First-principles data

Crystal; Symmetry; Functional; Result
Zr3PTe3; P21/m; r²SCAN+rVV10; "NN Zr–P separation 2.56 Å; NN Zr–Te separation 2.87 Å"
K3MoN3; Cmcm, No. 63; r2SCAN; "NN Mo–N separation 1.81 Å; NN K–N separation 2.76 Å"